First-principles data

| Crystal | Space group | Case | experiment | Functional | Result |
|---|---|---|---|---|---|
| Al7 N1 Sb6 | I-4m2 | - | - | r²SCAN | calculated lowest direct bandgap 0.868 eV |
| Ba1 C1 O3 | R32 | - | - | RS-DDH | calculated lowest direct bandgap 7.747 eV |
| Al1 Cl6 Y1 | C2 | - | - | PBEsol0 | calculated lowest direct bandgap 6.699 eV |
| BaSi4O9 | P-6c2 | - | - | HSE06 | calculated lowest direct bandgap 6.427 eV |
| ramsdellite TiO2 | Pnma | +1.5% uniaxial strain along [010] | unstrained TiO2 (anatase, I41/amd): smallest direct gap 3.5 eV | DD-r²SCANH | calculated lowest direct bandgap 4.569 eV |
| Ba2 O9 Pb1 Sr1 Zr2 | P-3m1 | - | - | HSEsol | calculated lowest direct bandgap 4.904 eV |
| In5AlP5Sb | Pmm2 | +1% uniaxial strain along [100] | - | PBEsol | calculated lowest direct bandgap 0.206 eV |
| PbTi3O7 | P21/m | +3% uniaxial strain along [010] | - | LDA | calculated lowest direct bandgap 2.345 eV |
| O10 Pb4 Zr3 | I4/mmm | - | - | HSE06 | calculated lowest direct bandgap 3.151 eV; median optical transition energy E_med 6.875 eV |
| Ag1 Fr3 Na2 P1 Sb1 | R3m | - | - | HSE06 | calculated lowest direct bandgap 1.421 eV |
| CTe2 | Pnma | - | - | HSE06+D3 | calculated lowest direct bandgap 1.847 eV; hole conductivity effective mass (directional harmonic mean) 0.739 m_0 |
| AuCl3 | P21/c | - | - | GW (G₀W₀@r²SCAN) | calculated lowest direct bandgap 3.019 eV |
| As2 K2 Sn1 | Ibam | uniaxial ε_[010] = +1.6%, ε_⊥ = 0 | - | HSE06 | calculated lowest direct bandgap 1.777 eV; E_strain 0.872 meV atom⁻¹; uniaxial stress (+ tensile, − compressive) 0.541 GPa |
| As1 B2 P1 | P-4m2 | - | - | DD-r²SCANH | calculated lowest direct bandgap 1.556 eV |
| Al2 Ga2 N1 P3 | Cm | biaxial ε_∥ = -1%, (100) plane | - | DD-RSH-CAM | calculated lowest direct bandgap 1.172 eV |
| Al2 F8 Hf1 | C2/m | biaxial ε_∥ = -2%, (010) plane | - | GW (G₀W₀@HSE06) | calculated lowest direct bandgap 6.707 eV |
| Ge3 Se8 Sr2 | C2/m | - | - | HSE06 | calculated lowest direct bandgap 0.660 eV |
| Ag3Cd2F7 | I4/mmm | at 16 GPa | - | BEEF-vdW | calculated lowest direct bandgap 1.274 eV |
| Hf1 O6 Pb2 Sn1 | P4/mmm | - | - | DD-r²SCANH | calculated lowest direct bandgap 4.025 eV |
| Al1 Ge1 O5 Y1 | Pbam | - | - | PBEsol | calculated lowest direct bandgap 4.013 eV |
| Na2 Sb1 Sc1 Te4 | P2/m | - | - | DD-r²SCANH | calculated lowest direct bandgap 1.670 eV |
| Sb2O3 | P63mc | at 8 GPa | Sb2O3 (orthorhombic, Pccn) at ambient pressure: optical gap 3.3 eV | r²SCAN | calculated lowest direct bandgap 1.075 eV |
| Br1 Cl1 Sr1 | Cmmm | - | - | HSE06@PBE | calculated lowest direct bandgap 6.037 eV |
| Cu2 Se2 Te1 Ti1 | Imm2 | biaxial ε_∥ = -1.5%, (001) plane | - | HSE06 | calculated lowest direct bandgap 1.414 eV; E_strain 2.498 meV atom⁻¹; avg. in-plane stress (+ = tension) -0.848 GPa |